According to binary-encounter-Bethe (BEB) theory on G0W0 levels//ωB97X-D3(BJ), gaseous MoCl3(OMe) (name: trichloro(methoxo)molybdenum) (remark: not checked against measurements) has a total cross section for ionization by electron impact at 70 eV of 19.9 Å², a total cross section for ionization by electron impact at 100 eV of 19.3 Å², a total cross section for ionization by electron impact at 200 eV of 15.3 Å², a total cross section for ionization by electron impact at 500 eV of 8.94 Å² and a total cross section for ionization by electron impact at 1000 eV of 5.41 Å².
According to hybrid DFT (HSE06), the point defect Zr<sub>Ga</sub> in GaP (in its lowest form at each charge) (remark: not checked against measurements) has a (-/0) CTL above the VBM of 1.97 eV, a pressure coefficient of the (0/-1) charge transition level with respect to the valence band edge of -3 meV/GPa and a shift per unit pressure of the (0/-1) trap depth measured from the conduction band edge, E<sub>C</sub> − E<sub>T</sub> of -17 meV/GPa.
According to BEEF-vdW on rev-vdW-DF2 geometries, an ordered monolayer of the thiol C10H5F17S (R-SH → RS* + ½ H2, R = 1H,1H,2H,2H-perfluorodecyl) on bare Pd(111) (3.81 molecules per nm², 1 per cell) (remark: this kind of calculation missed its lab check; r2SCAN+rVV10's magnetism here may be an artefact; such changes were mostly too negative) has a work function change upon coating of 0.33 eV.
According to hybrid DFT (HSE06), Mg on Ti's site in anatase TiO2 (space group I41/amd) (net spin 2 μB at charge +2 and 1 μB at charge +1) (remark: the same atoms are lower as another defect; the carrier changes its orbital on the way; such barriers missed their lab check, and real ones can be far lower) has a Marcus-theory energy barrier to electron capture, initial charge +2 of 0.84 eV.